Task: estimate the mBEEF result for GeBi2Te4 (R-3m).
Answer: computed widest gap near the Fermi level 0.725 eV and computed gap between filled and empty levels 0.725 eV
When GeBi2Te4 (R-3m) is measured, the band gap is 0.18 eV.

Q: What does PET-OMAD-S (machine-learned potential) give for ordered Zr0.8Ti0.2In (110) (P4/mmm) (8.7 Å thick film)?
A: The surface energy is 1.3 J/m2.

Q: What does DFT (r2SCAN) give for neutral Zn on the Y site (Zn_{Y}) (site 3 of 3) in Y6ZnGeN8 (P-42m) (32-atom simulation cell)?
A: The net spin moment of the cell is 1 μB and the largest spin moment on one atom is 0.191 μB.

Task: estimate the DFT (PBEsol) result for the (100) surface of LaScP (I4/mmm) (8.3 Å film).
Answer: density of states within about 0.2 eV of the Fermi level 1.278 states/eV per atom

Q: What does MGGAC give for InBN2 (I-42d)?
A: The electron effective mass is 0.33 m_e.

Task: estimate the DFT (LDA) result for a slab cut parallel to the (110) plane of niobium(II) oxide (NbO) (slab thickness of about 10 Å).
Answer: density of states within about 0.2 eV of the Fermi level 0.608 states/eV per atom

Task: estimate the PET-OMAD-S (machine-learned potential) result for Ti4AuIn3 (P4/mmm).
Answer: volume 18 Å³/atom

Task: estimate the r2SCAN+SOC result for the (100) surface of CaHfIr (P4/nmm) (4.5 Å film) (remark: doubtful).
Answer: density of states within about 0.2 eV of the Fermi level 0.809 states/eV per atom

Task: estimate the DFT (r2SCAN) result for the (010) surface of Cd5Se3Te2 (R3m) (6.6 Å film).
Answer: surface energy 0.3 J/m2

Q: What does BEEF-vdW give for Ga substituting for V in MgVO3 (Cmcm) (1 in 6)?
A: The net spin moment of the cell is 4 μB and the largest spin moment on one atom is 0.916 μB.

Q: What does DFT (r2SCAN) give for a substitutional Mg impurity at the Cu site (Mg_{Cu}) in Cu2HgSnS2Te2 (C2) (1/8 substitution)?
A: The substitution energy is -1.4 eV.

Q: What does r2SCAN+rVV10 give for a 2D sheet of Ge6SnTe8 (R-3) (2 ML)?
A: The mean distance to the nearest neighbour is 2.722 Å, the height between the outermost atoms is 9.044 Å and the mean spacing of the layers is 5.749 Å.